crystal  symmetry  system  theory  remark  result
tetragonal Mo2B  I4/mcm  r2SCAN structure  HSE06 + Boltzmann transport with a constant relaxation time  the same calculation in r2SCAN missed its lab check on Hall coefficients for a constant mean free path; the lattice has imaginary phonons at 295 K in one or more functionals  weak-field ordinary Hall coefficient at 295 K with the magnetic field along the a axis -3.15 ×10⁻¹⁰ m³/C; 295 K low-field ordinary Hall coefficient (B along c, electrons negative, holes positive) -1.74 ×10⁻¹⁰ m³/C; orientationally averaged weak-field ordinary Hall coefficient at 295 K -2.68 ×10⁻¹⁰ m³/C
m-hafnium oxide  -  B atom occupying a Hf lattice site, total magnetic moment 1 μB for q = 0 and 0 μB for q = -1  DD-r²SCAN  it has rearranged away from the named sites; the host also self-traps holes; from an extrapolated curve; such barriers missed their lab check, and real ones can be far lower  classical activation energy for hole capture at charge -1, from the CC diagram 0.00 eV; Marcus barrier height for hole trapping at the defect with charge -1 0.00 eV